DFT results

## Ca2V3O8 in C2/m
r2SCAN+DMFT at 600 K with no U on the anions results
DMFT-calculated solar absorptivity at a film thickness of 200 nm: 41.3 %

## K3V3O8 in P-3m1
r2SCAN+DMFT at 600 K with no U on the anions results
DMFT-calculated solar absorptivity at a film thickness of 200 nm: 42.6 %